{"compound": "reaction Ti(N(CH3)2)3(Cp)* → Ti(cyclo[CCHCHCHCH])(N(CH3)2)3* + H* on Si-terminated C54-TiSi2(111) precovered with 13.2 H per nm²", "system": "cell cross-section 1.82 nm^2", "method": "RPBE//rev-vdW-DF2", "remark": "the layer has a lower arrangement that the search missed; the surface itself rearranges; counts from the reactant's rearranged layer; the top may be too high, as its layer is in a higher form than the reactant's; the search may have missed a lower arrangement of the layer; may include a further rebuilding of the surface", "transition-state energy referenced to the vapour-phase reactant [eV]": 2.92}
{"compound": "cubic Mo", "space_group": "No. 229", "system": "Mn randomly substituted for Mo, 12.0 per 100 host sites, ferromagnetic initial configuration", "method": "GGA-PBEsol", "remark": "from only two cells", "mean absolute local magnetic moment [Bohr magnetons]": 0.27, "maximum magnitude of the on-site magnetic moment [Bohr magnetons]": 2.22}
{"compound": "argutite (GeO₂)", "system": "Rh_Ge center, charge 0, spin 1/2, about D2h symmetry, nucleus: O with 2 Ge at 1.86 to 1.89 Å and 1 Rh at 1.95 Å, 1.95 Å from the atom with the most spin, mean of 4 alike", "method": "r2SCAN on HSE06 geometries", "¹⁷O quadrupole coupling constant [MHz]": 7.88, "net unpaired spin inside the atomic Voronoi polyhedron [electrons]": 0.040}
{"compound": "AlN(101̄0) with OH on every surface Al and H on every surface N, one per atom", "system": "reaction O-H* + Si2Cl6 → O-Si(SiCl3)Cl2* + HCl (first ligand exchange; SiCl3 = trichlorosilyl), periodic surface cell, 0.93 nm²", "method": "RPBE//r2SCAN+rVV10", "remark": "not checked against measurements", "adsorption energy before reaction, E(adsorbed) − E(separated) [eV]": 0.77, "ΔE_rxn from the separated reactants to the separated products [eV]": 0.21, "energy change from the separated reactants to the separated products, at the energetically preferred site found [eV]": 0.25, "energy of reaction from isolated reactants to adsorbed products, before any product desorbs [eV]": 0.75, "energy of desorption of the gaseous product [eV]": -0.54}